Calculated properties

DFT (LDA) predicts that MoSeTe in P63mc, #186 (P = 8 GPa) has a cell volume per atom of 19.8 Å3/atom.
GFN1-xTB (tight binding) predicts that ZrSe2 in I41/amd, #141 has a K_0 of 46 GPa.
rev-vdW-DF2 gives Cs2LiYF6 in Fm-3m a m_e* of 0.44 m0.
EAM (force field) gives Co2AgCu in P2/m, #10 (+2.25% (001) biaxial strain, out-of-plane dimension fixed) an elastic strain energy of 12.86 meV per atom and an average of the two in-plane principal stresses (tension taken as positive) of 6.700 GPa.
DFT-r2SCAN gives Hg4ZnSeTe4 in I-4 a lattice parameter a of 10.11 angstrom, a c of 6.417 angstrom, a ρ_calc of 7.374 g/cm^3 and a mean nearest-neighbor separation of 2.674 angstrom.
DFT-PBE gives BaCuGaP2 in I-4m2 (+3.38% shear strain between [100] and [001]) (remark: doubtful) a density of states N(E) averaged over approximately E_F ± 0.2 eV of 0.089 states/eV per atom.
PET-OMAD-S (machine-learned potential) gives anti-K2NiF4-type Ca4Bi2O a cell volume per atom of 25.7 Å3/atom.
PBE+U gives La2NiZnS6 in R-3, #148 a density of states at the Fermi energy of 0.378 states/eV per atom.
DFT-PBEsol predicts that Pb3Ge2Te5 in R-3m, #166 (+2% (10-10) biaxial strain, out-of-plane dimension fixed) has a mean nearest-neighbor separation of 3.092 angstrom, a shortest Pb–neighbor distance in the first coordination shell of 3.216 angstrom and a d_max from Pb to its first coordination shell of 3.264 angstrom.
DFT-PBE gives Li2Be2SiS in P4mm, #99 (remark: doubtful) a m_e* of 0.56 m0.
PET-MAD-S 1.6 (machine-learned potential) gives Sr3Mo2O9 in R-3c, #167 (remark: without LO-TO splitting) a maximum zone-center phonon frequency (no LO-TO splitting) of 856 cm^-1.
optB88-vdW gives Li4MnCo3O8 in R-3m (-3% biaxial strain in the (0001) plane) a calculated electronic band gap of 0.00 eV.